MoMn2Al (Fm-3m), -4.5% equibiaxial strain in (001), other strain components zero; LAK (remark: doubtful); magnetic moment per atom: 1.32 μB per atom
Au2InSn3 (P-4m2); GGA-PBEsol; formation energy per atom: -0.18 eV atom⁻¹